substitutional Ag at a top-layer Al site of the Al-terminated NiAl(100) surface by rev-vdW-DF2 -> Ag height above the topmost atoms of the clean surface 0.29 Å, off-site displacement of Ag 0.29 Å, nearest Ag–Ni separation 2.69 Å, nearest Ag–Al separation 2.83 Å, atoms-in-molecules (AIM) charge of silver -0.40 e, max. host atom displacement 0.07 Å